Calculated properties

DFT-HSE06 run on tetragonal intermetallic PuGa [I4/mmm] finished: near-Fermi-level density of states (DOS, window half-width ≈ 0.2 eV) = 0.520 states/eV per atom, spin polarization near the Fermi level = 54.88 %, maximum site-projected spin moment = 5.017 Bohr magnetons
WC run on Mn5Pd [Amm2], on the lattice of Mn5Co finished: near-Fermi-level density of states (DOS, window half-width ≈ 0.2 eV) = 1.133 states/eV per atom
PBEsol+SOC run on UPt [Cmcm], +1.2% biaxial strain in the (001) plane (remark: doubtful) finished: near-Fermi-level density of states (DOS, window half-width ≈ 0.2 eV) = 2.395 states/eV per atom, magnitude of the largest atomic orbital magnetic moment = 0.518 Bohr magnetons
HSE12 run on Ti4Mo3 [Cm], +2% biaxial strain in the (010) plane finished: near-Fermi-level density of states (DOS, window half-width ≈ 0.2 eV) = 0.685 states/eV per atom
rVV10 run on 1T-TaS2 finished: near-Fermi-level density of states (DOS, window half-width ≈ 0.2 eV) = 0.543 states/eV per atom, mean carrier speed at the Fermi energy = 4.956 10⁵ m/s
DFT (LDA) run on cubic intermetallic ZrPd2Ga [Fm-3m] finished: near-Fermi-level density of states (DOS, window half-width ≈ 0.2 eV) = 0.655 states/eV per atom, mean carrier speed at the Fermi energy = 4.069 10⁵ m/s
DFT-r2SCAN run on Pd3Ga2 [P-3m1], on the lattice of Au3Ga2 finished: near-Fermi-level density of states (DOS, window half-width ≈ 0.2 eV) = 0.550 states/eV per atom
DFT (LDA) run on hexagonal cadmium scandium hafnium oxide CdSc2HfO6 [P-6m2] finished: near-Fermi-level density of states (DOS, window half-width ≈ 0.2 eV) = 0.105 states/eV per atom
rev-vdW-DF2 run on Ba2IrRhNb2F2 [P-4m2], on the lattice of Ba2IrRhSb2F2 finished: near-Fermi-level density of states (DOS, window half-width ≈ 0.2 eV) = 1.087 states/eV per atom
TM run on cubic magnesium gold antimonide MgAuSb [F-43m], biaxial ε∥ = -2%, (001) plane finished: near-Fermi-level density of states (DOS, window half-width ≈ 0.2 eV) = 0.163 states/eV per atom, mean carrier speed at the Fermi energy = 6.470 10⁵ m/s, elastic strain energy = 4.525 meV atom⁻¹, mean in-plane normal stress in the tension-positive convention = -1.677 GPa
DFT-PBEsol run on orthorhombic intermetallic Mo5CoPd3Pt [Pmm2] finished: near-Fermi-level density of states (DOS, window half-width ≈ 0.2 eV) = 0.925 states/eV per atom, spin polarization near the Fermi level = 1.52 %, maximum site-projected spin moment = 0.137 Bohr magnetons
GAM run on monoclinic intermetallic WTi4 [C2/m] finished: near-Fermi-level density of states (DOS, window half-width ≈ 0.2 eV) = 1.456 states/eV per atom
DFT (LDA) run on TiS2 [P63/mmc] finished: near-Fermi-level density of states (DOS, window half-width ≈ 0.2 eV) = 0.387 states/eV per atom
DFT-r2SCAN run on trigonal Sn2ZrS4Te2 [P-3m1], uniaxial strain ∥ [11-20]: -2.25% finished: near-Fermi-level density of states (DOS, window half-width ≈ 0.2 eV) = 0.267 states/eV per atom
DFT (LDA) run on SnSi2C3 [P3m1] finished: near-Fermi-level density of states (DOS, window half-width ≈ 0.2 eV) = 0.245 states/eV per atom
DFT (LDA) run on rhombohedral Bi2SbS [R-3m] (remark: doubtful) finished: near-Fermi-level density of states (DOS, window half-width ≈ 0.2 eV) = 0.582 states/eV per atom, mean carrier speed at the Fermi energy = 8.895 10⁵ m/s
DFT-PBEsol run on CdO [Fm-3m], +2% biaxial strain in the (110) plane, other dimensions held finished: near-Fermi-level density of states (DOS, window half-width ≈ 0.2 eV) = 0.260 states/eV per atom, mean carrier speed at the Fermi energy = 2.217 10⁵ m/s, elastic strain energy = 9.450 meV atom⁻¹, mean in-plane normal stress in the tension-positive convention = 5.812 GPa
DFT-HSE06 run on tetragonal intermetallic Zr3W2 [I4/mmm] (remark: doubtful: the k-mesh, or the interpolation on it, may be too coarse) finished: near-Fermi-level density of states (DOS, window half-width ≈ 0.2 eV) = 0.904 states/eV per atom
DFT (LDA) run on tetragonal intermetallic Zr4Cr2IrRh [P4/mmm] finished: near-Fermi-level density of states (DOS, window half-width ≈ 0.2 eV) = 0.851 states/eV per atom, spin polarization near the Fermi level = -30.80 %, maximum site-projected spin moment = 0.924 Bohr magnetons
DFT-r2SCAN run on tetragonal intermetallic WPt4 [I4/m], biaxial ε∥ = +1.2%, (110) plane finished: near-Fermi-level density of states (DOS, window half-width ≈ 0.2 eV) = 0.822 states/eV per atom, elastic strain energy = 5.389 meV atom⁻¹, mean in-plane normal stress in the tension-positive convention = 4.620 GPa
DFT (LDA) run on monoclinic iridium nickel germanide Ir3NiGe4 [Pm] finished: near-Fermi-level density of states (DOS, window half-width ≈ 0.2 eV) = 0.354 states/eV per atom
TPSS run on tetragonal strontium palladium tin phosphide SrPd2SnP [I4mm] finished: near-Fermi-level density of states (DOS, window half-width ≈ 0.2 eV) = 0.447 states/eV per atom
DFT-r2SCAN run on orthorhombic intermetallic Hf2Ga3 [Cmcm], uniaxial strain ∥ [010]: -0.75% finished: near-Fermi-level density of states (DOS, window half-width ≈ 0.2 eV) = 0.346 states/eV per atom
rMS-RPBEl run on rhombohedral hafnium niobium germanide Hf2Nb2Ge3 [R-3m] finished: near-Fermi-level density of states (DOS, window half-width ≈ 0.2 eV) = 0.349 states/eV per atom